Simulation summary

- BaCrO4 (Pnma): r²SCAN + SOC valence spin splitting 0.00 meV, valence spin splitting coefficient α 0.00 eV Å, conduction spin splitting 0.00 meV, conduction spin splitting coefficient α 0.00 eV Å
- Ba3As2S8 (P2_1/c): r²SCAN + SOC valence spin splitting 0.00 meV, valence spin splitting coefficient α 0.00 eV Å, conduction spin splitting 0.00 meV, conduction spin splitting coefficient α 0.00 eV Å
- Ca3B2N4 (Cmce): r²SCAN + SOC valence spin splitting 0.00 meV, valence spin splitting coefficient α 0.00 eV Å, conduction spin splitting 0.00 meV, conduction spin splitting coefficient α 0.00 eV Å
- La2SiO4(CN2) (P21/c): r²SCAN + SOC valence spin splitting 0.00 meV, valence spin splitting coefficient α 0.00 eV Å, conduction spin splitting 0.00 meV, conduction spin splitting coefficient α 0.00 eV Å
- CaAl2Te4 (I422): r²SCAN + SOC valence spin splitting 0.00 meV, valence spin splitting coefficient α 0.08 eV Å, conduction spin splitting 0.00 meV
- C7H6Cl2N2S (P-1): r²SCAN + SOC valence spin splitting 0.00 meV, valence spin splitting coefficient α 0.00 eV Å, conduction spin splitting 0.00 meV, conduction spin splitting coefficient α 0.00 eV Å
- Se (C222_1): r²SCAN + SOC valence spin splitting 29 meV, valence spin splitting coefficient α 0.43 eV Å, conduction spin splitting 69 meV
- Cs2NaAlH6 (Fm-3m): r²SCAN + SOC valence spin splitting 0.00 meV, valence spin splitting coefficient α 0.00 eV Å, conduction spin splitting 0.00 meV, conduction spin splitting coefficient α 0.00 eV Å
- TaAsO4 (C2/m): r²SCAN + SOC valence spin splitting 0.00 meV, valence spin splitting coefficient α 0.00 eV Å, conduction spin splitting 0.00 meV, conduction spin splitting coefficient α 0.00 eV Å
- C24H12Cl4O8S8 (C2/m): r²SCAN + SOC valence spin splitting 0.00 meV, valence spin splitting coefficient α 0.00 eV Å, conduction spin splitting 0.00 meV, conduction spin splitting coefficient α 0.00 eV Å
- KScCr2O8 (P-3m1): r²SCAN + SOC valence spin splitting 0.00 meV, valence spin splitting coefficient α 0.00 eV Å, conduction spin splitting 0.00 meV, conduction spin splitting coefficient α 0.00 eV Å
- Cs2AgAcCl6 (Fm-3m): r²SCAN + SOC valence spin splitting 0.00 meV, valence spin splitting coefficient α 0.00 eV Å, conduction spin splitting 0.00 meV, conduction spin splitting coefficient α 0.00 eV Å
- Sr2CaWO6 (I4/m): r²SCAN + SOC valence spin splitting 0.00 meV, valence spin splitting coefficient α 0.00 eV Å, conduction spin splitting 0.00 meV, conduction spin splitting coefficient α 0.00 eV Å
- Ba(ClO4)2·3H2O (P63/m): r²SCAN + SOC valence spin splitting 0.00 meV, valence spin splitting coefficient α 0.00 eV Å, conduction spin splitting 0.00 meV, conduction spin splitting coefficient α 0.00 eV Å
- NaBaIF2 (P4mm): r²SCAN + SOC valence spin splitting 0.00 meV, conduction spin splitting 0.00 meV, conduction spin splitting coefficient α 0.08 eV Å
- Ag2Ta2O3F6 (P2_12_12_1): r²SCAN + SOC valence spin splitting 3 meV, conduction spin splitting 0.00 meV, conduction spin splitting coefficient α 0.08 eV Å
- Y(CN2)F (P2_1/m): r²SCAN + SOC valence spin splitting 0.00 meV, valence spin splitting coefficient α 0.00 eV Å, conduction spin splitting 0.00 meV, conduction spin splitting coefficient α 0.00 eV Å
- SbO2F (C2/c): r²SCAN + SOC valence spin splitting 0.00 meV, valence spin splitting coefficient α 0.00 eV Å, conduction spin splitting 0.00 meV, conduction spin splitting coefficient α 0.00 eV Å
- C30H18N4 (P-1): r²SCAN + SOC valence spin splitting 0.00 meV, valence spin splitting coefficient α 0.00 eV Å, conduction spin splitting 0.00 meV, conduction spin splitting coefficient α 0.00 eV Å
- InSiP3 (Pnma): r²SCAN + SOC valence spin splitting 0.00 meV, valence spin splitting coefficient α 0.00 eV Å, conduction spin splitting 0.00 meV, conduction spin splitting coefficient α 0.00 eV Å
- RaTiTeO6 (P-31c): r²SCAN + SOC valence spin splitting 0.00 meV, valence spin splitting coefficient α 0.00 eV Å, conduction spin splitting 0.00 meV, conduction spin splitting coefficient α 0.00 eV Å
- CsNa(NO3)2 (C2/c): r²SCAN + SOC valence spin splitting 0.00 meV, valence spin splitting coefficient α 0.00 eV Å, conduction spin splitting 0.00 meV, conduction spin splitting coefficient α 0.00 eV Å
- ordered CsRbTe0.5Se0.5 (P4mm): r²SCAN + SOC valence spin splitting 0.00 meV, conduction spin splitting 0.00 meV
- Rb2AgTaS4 (Fddd): r²SCAN + SOC valence spin splitting 0.00 meV, valence spin splitting coefficient α 0.00 eV Å, conduction spin splitting 0.00 meV, conduction spin splitting coefficient α 0.00 eV Å